DFT results

According to GGA-PBEsol, polar orthorhombic (Pca21) ZrO2 with N on 3.12% of the anion sites and compensating vacancies on 1.56% of the O sites ((111) film at +2% biaxial strain, Zr32O61N2 cell, lowest unconstrained path found for polarization reversal in 32 formula units) (remark: not checked against measurements; its saddle is one of uniform reversal) has a ferroelectric switching barrier of 17.9 meV per formula unit.
At the transition-state theory on PBEsol with r2SCAN+rVV10's prefactor level, a single antimony atom on the (100) face of tungsten (remark: the same calculation in r2SCAN+rVV10 missed its lab check on barriers) shows a hopping rate per path in the easiest direction at 25 °C of 5.1e-09 s⁻¹, a hopping rate per path in the easiest direction at 100 °C of 8e-05 s⁻¹, a hopping rate per path in the easiest direction at 250 °C of 4.9 s⁻¹ and a hopping rate per path in the easiest direction at 400 °C of 2200 s⁻¹.
According to r²SCAN, an O atom (bonded to 4 Zn; 3.97 Å from the defect) at interstitial H (charge -1; as a hydroxyl; nearest metals Zn at 2.4 Å, Zn at 2.7 Å, Zn at 2.7 Å, In at 2.8 Å and In at 2.9 Å) in amorphous indium-zinc oxide (1:3 In:Zn) (remark: not checked against measurements; a learned potential made the glass; it may ionize in a larger cell; metals trap two of the electrons, and in HSE06 such forms are almost never as stable as charge +1; includes a lasting rearrangement of the glass; without the cell's charged background, about 0.2 eV higher per unit of positive charge; with the core hole its sign may differ) has an O 1s binding energy shift in the initial-state approximation, relative to the O mean in the pristine film of 0.09 eV and a defect-induced initial-state shift in the O 1s binding energy of the same atom of -0.01 eV.
At the r²SCAN level, Ga diffusion along the Σ11 [1-10] symmetric tilt boundary with a (113) boundary plane in fcc Cu (remark: this method missed its lab check) shows a substitutional Ga energy relative to the most stable Ga site there of 0.00 eV, an energy of the Ga–vacancy complex on Cu sites above the most stable Ga configuration there of 0.89 eV and an energy of the Ga interstitial/interstitialcy relative to the lowest-energy Ga configuration there of 2.04 eV.
At the HSE06 ΔSCF on r2SCAN+rVV10 geometries level, an N atom (in C12H29N3Ta; bonded to 2 C and Ta) of the adsorbed product of the step O-H* + Ta(NtBu)(NEt2)3 → O-Ta(NtBu)(NEt2)2* + HNEt2 on hydroxylated monoclinic ZrO2(001), with 7.5 bridging OH per nm² (coverage 0.93 per nm²) (remark: not checked against measurements; the product may have lower forms) shows a N 1s XPS binding-energy shift relative to the N with 2 C neighbours and one Ta neighbour in gas-phase Ta(NtBu)(NEt2)3 of -0.42 eV.
At the LAK on r2SCAN geometries level, an O atom (bonded to 1 In and 3 Zn; to 1 In and 2 Zn without the defect; 3.73 Å from the defect) at an O vacancy with two H 4.3 Å away (charge 0; as two H on metals; the missing O was bonded to 4 In; the metals nearest to the vacant site are In at 2.2 Å, In at 2.7 Å, In at 2.7 Å, In at 2.9 Å and Zn at 3.0 Å) in amorphous indium-zinc oxide (1:2 In:Zn) (remark: such values missed their lab check; a learned potential made the glass; includes a lasting rearrangement of the glass) shows a ¹⁷O quadrupolar coupling constant C_Q of 1.23 MHz.
According to r²SCAN, a Zn atom (bonded to 4 O; 3.80 Å from the defect) at an O vacancy (charge 0; the missing O was bonded to 2 Ga and 1 Zn; nearest metals Ga at 1.3 Å, Zn at 1.9 Å, Ga at 2.7 Å, Zn at 2.8 Å and In at 3.4 Å) in amorphous InGaZnO_x (In/Ga/Zn molar ratio 2/1/2) (remark: not checked against measurements; a learned potential made the glass; includes a lasting rearrangement of the glass; with the core hole its sign may differ) has a Zn 1s binding energy shift in the initial-state approximation, relative to the Zn mean in the pristine film of 0.23 eV and a defect-induced initial-state shift in the Zn 1s binding energy of the same atom of -0.08 eV.
According to LAK on r2SCAN geometries, an O atom (bonded to 1 In and 2 Ga at 1.91 to 2.12 Å) in amorphous In-Ga-Zn oxide (In:Ga:Zn = 1:4:1) (defect-free, quenched sample 8) (remark: such values missed their lab check; a learned potential made the glass) has a ¹⁷O quadrupolar coupling constant C_Q of 3.42 MHz.